First-principles data

## CuAg4Au5 [P4/mmm]
DFT (r2SCAN) results
worst-axis ρ0λ: 11.8 ×10⁻¹⁶ Ω m²

## TaRh2Te6 [C2/m]
r2SCAN+rVV10 results
reflectance at a wavelength of 450 nm: 48 %
reflectance at a wavelength of 550 nm: 47 %
reflectance at a wavelength of 633 nm: 49 %
reflectance at a wavelength of 650 nm: 49 %

## LaPt2GaSi [P4/nmm]
DFT (r2SCAN) results
lanthanum 5d density of states at the Fermi energy per eV per lanthanum atom: 0.64
lanthanum 4f density of states at the Fermi energy per eV per lanthanum atom: 0.063
platinum 5d density of states at the Fermi energy per eV per platinum atom: 0.38
gallium 4s density of states at the Fermi energy per eV per gallium atom: 0.040
gallium 4p density of states at the Fermi energy per eV per gallium atom: 0.51
silicon 3p density of states at the Fermi energy per eV per silicon atom: 0.23

## Rb2TlInCl6 [P21/c]
r2SCAN+rVV10 results
bandgap pressure coefficient αP: -98.6 meV/GPa
computed bandgap volume deformation potential αV: 1.87 eV
computed logarithmic volume derivative of the minimum direct bandgap: 1.54 eV
inverse volume compressibility: 18.9 GPa

## potassium cobalt formate [C2/c]
hybrid DFT (HSE06) results
computed Eg^dir: 4.68 eV

## MoCoP2 [Pnma]
DFT (r2SCAN) results
mean net atomic charge of Mo from Bader analysis: 0.92 e
mean net atomic charge of Co from Bader analysis: 0.12 e
mean net atomic charge of P from Bader analysis: -0.52 e

## Ca4Au [Fdd2]
DFT (r2SCAN) results
worst-axis ρ0λ: 27.7 ×10⁻¹⁶ Ω m²

## Gd8CrTe13Cl [Cmc21]
r2SCAN+rVV10 results
⟨V_Bader⟩(Gd): 18.5 Å3
⟨V_Bader⟩(Cr): 12.2 Å3
⟨V_Bader⟩(Te): 37.0 Å3
⟨V_Bader⟩(Cl): 23.4 Å3

## Ti2OsPdSb2 [I-42d]
DFT (r2SCAN) results
enthalpy of formation: -0.65 eV/atom

## MgAl2Br8 [C2/c]
r2SCAN+rVV10 results
aluminum 3p occupation number per atom: 1.6
bromine 4p occupation number per atom: 5.4
occupied Br 4p band center relative to the valence band maximum: -1.54 eV

## ZrCuGaAl [Pmmm]
DFT (r2SCAN) results
position of the reflectivity dip: 570 nm
minimum reflectance of the dip: 44 %

## C16H13ClOS [Cc]
r2SCAN+rVV10 results
hole effective mass along the b axis: 2.6 m_e
hole effective mass along [001]: 8.1 m_e

## Ba8RhPdAu2 [P2/m]
DFT (r2SCAN) results
plasma frequency: 1.79 eV
rms band velocity at the Fermi level: 3.52 ×10⁵ m/s
resistivity–mean free path product (ρλ): 56.5 ×10⁻¹⁶ Ω m²
minimum plasma energy ħω_p: 1.70 eV
ωp,max: 1.89 eV
resistivity–mean free path product along the best axis: 53.0 ×10⁻¹⁶ Ω m²

## CaAg2F8 [P4/mcc]
DFT (r2SCAN) results
silver 4d occupation number per atom: 8.9
occupied Ag 4d band center relative to the valence band maximum: -2.96 eV
fluorine 2p occupation number per atom: 5.6
occupied F 2p band center relative to the valence band maximum: -2.08 eV

## Rh2SbTe [P-6m2]
DFT (r2SCAN) results
cell volume per atom: 19.6 A^3/atom

## Y8As3PS4 [R-3m]
DFT (r2SCAN) results
Im ε_inter at ħω = 0.5 eV: 5.6
Im ε_inter at ħω = 0.75 eV: 2.6
Im ε_inter at ħω = 1 eV: 1.3
Im ε_inter at ħω = 1.25 eV: 0.70
Im ε_inter at ħω = 1.5 eV: 0.47
Im ε_inter at ħω = 2 eV: 0.69